First-principles data

Formula  Functional  Remark  Thermochemical threshold at 0 K [eV]
ReO2⁺ formation from gas-phase ReO2Br (e⁻ + ReO2Br → ReO2⁺ + Br + 2e⁻)  PBE0-D3(BJ)//ωB97X-D3(BJ)  not checked against measurements; a ground state's spin is unsure  13.37